Computed values

At the GGA-PBEsol level, Y4PtCu3 (space group Pmm2) shows an average DOS within approximately ±0.4 eV of the Fermi level of 0.758 states/eV per atom, a VRH shear modulus G of 25.08 GPa, an E_Hill of 68.27 GPa, a ν_VRH of 0.361, a longitudinal wave velocity of the polycrystalline aggregate of 3.970 km/s and a S-wave velocity of the polycrystalline material of 1.850 km/s.
At the rev-vdW-DF2 level, 1T-ZrTe2 (space group P-3m1) shows an average DOS within approximately ±0.4 eV of the Fermi level of 0.323 states/eV per atom.
According to HSE, a neutral copper-on-magnesium antisite defect (Cu_Mg) in Cu₂MgSrSi₂ (space group P3̄m1, no. 164) (24-atom cell) has an average DOS within approximately ±0.4 eV of the Fermi level of 0.346 states/eV per atom.
At the LDA level, Sr4Ni4Sn2Si3Ge3 (space group Cm) shows an average DOS within approximately ±0.4 eV of the Fermi level of 0.472 states/eV per atom.
According to r²SCAN, a neutral arsenic-site vacancy (V_As) (site 2 of 2) in In₅N₂As₂Sb (space group Cm, no. 8) (30-atom cell) has an average DOS within approximately ±0.4 eV of the Fermi level of 0.121 states/eV per atom.
At the HSE level, AuBa₂N₂ (space group P1̄, no. 2) shows an average DOS within approximately ±0.4 eV of the Fermi level of 0.365 states/eV per atom.
At the r²SCAN level, Cu₂AuPd₅ (space group I4/mmm, no. 139) shows an average DOS within approximately ±0.4 eV of the Fermi level of 0.830 states/eV per atom.
According to TASK, Y₅S₇ (space group C2/m, no. 12) has an average DOS within approximately ±0.4 eV of the Fermi level of 0.123 states/eV per atom.
At the TM level, a neutral tin-on-calcium antisite defect (Sn_Ca) (site 1 of 3) in SnAu₂Ca₅ (space group Fmmm, no. 69) (32-atom cell) shows an average DOS within approximately ±0.4 eV of the Fermi level of 0.635 states/eV per atom.
According to SOGGA, an antimony-for-rhodium substitution (Sb_Rh) in RhNb (space group P4/mmm, no. 123) (1 in 16) has an average DOS within approximately ±0.4 eV of the Fermi level of 0.787 states/eV per atom.
At the GGA-PBEsol level, an yttrium-for-palladium substitution (Y_Pd) in In₃Pd₂ (space group P3̄m1, no. 164) (1 in 18) shows an average DOS within approximately ±0.4 eV of the Fermi level of 0.321 states/eV per atom.
According to HSE, neutral interstitial gold (Auᵢ) in AuSrF₄ (space group I4/mcm, no. 140) (24-atom cell) has an average DOS within approximately ±0.4 eV of the Fermi level of 0.215 states/eV per atom.
At the r²SCAN+D3(BJ) level, a neutral vanadium-site vacancy (v_V) in Mo₆V (space group R3̄m, no. 166) (28-atom cell) shows an average DOS within approximately ±0.4 eV of the Fermi level of 0.614 states/eV per atom.
At the HSE12s level, TiNb3Co7Cu (space group R3m) shows an average DOS within approximately ±0.4 eV of the Fermi level of 0.551 states/eV per atom.
According to HSE12s, Cd substituting for Ag in SrPd4Ag (space group F-43m) (25% Cd) has an average DOS within approximately ±0.4 eV of the Fermi level of 0.482 states/eV per atom.
According to r²SCAN, a neutral hafnium-site vacancy (V_Hf) in HfPo (space group P6₃/mmc, no. 194) (36-atom cell) has an average DOS within approximately ±0.4 eV of the Fermi level of 0.493 states/eV per atom.
According to GGA-PBEsol, Ru2PtGa4 (space group I4/mmm) has an average DOS within approximately ±0.4 eV of the Fermi level of 0.416 states/eV per atom.
At the r²SCAN level, a ruthenium-for-cobalt substitution (Ru_Co) in InPt₆Co (space group Pmmm, no. 47) (1 in 4) shows an average DOS within approximately ±0.4 eV of the Fermi level of 0.754 states/eV per atom, a spin polarization ratio near the Fermi energy of -10.83 % and a max. atomic spin moment ms of 2.408 μB.
At the HSE level, Ni₃Co₂ (space group C2/m, no. 12) (remark: doubtful: the cell isn't fully relaxed) shows an average DOS within approximately ±0.4 eV of the Fermi level of 0.348 states/eV per atom, a spin polarization ratio near the Fermi energy of -39.37 % and a max. atomic spin moment ms of 2.127 μB.
At the GGA-PBEsol level, an yttrium-for-cerium substitution (Y_Ce) in Ni₄MnCe (space group F4̄3m, no. 216) (1 in 4) shows an average DOS within approximately ±0.4 eV of the Fermi level of 0.963 states/eV per atom, a spin polarization ratio near the Fermi energy of -33.62 %, a M_tot per cell of 19.96 μB and a max. atomic spin moment ms of 3.804 μB.
At the LDA level, Ir₅CoNb₂ (space group I4/mmm, no. 139) shows an average DOS within approximately ±0.4 eV of the Fermi level of 0.572 states/eV per atom.
According to r²SCAN, a hafnium-for-scandium substitution (Hf_Sc) (site 2 of 4) in In₂ZrSc₉ (space group P4/mmm, no. 123) (5.56% Hf) has an average DOS within approximately ±0.4 eV of the Fermi level of 1.243 states/eV per atom.
At the r²SCAN+SOC level, CrB-type yttrium monosilicide shows an average DOS within approximately ±0.4 eV of the Fermi level of 0.492 states/eV per atom.
According to GGA-PBEsol, Pt₃CoZr₂Si₄ (space group P4̄m2, no. 115) has an average DOS within approximately ±0.4 eV of the Fermi level of 0.325 states/eV per atom and a spin polarization ratio near the Fermi energy of 6.03 %.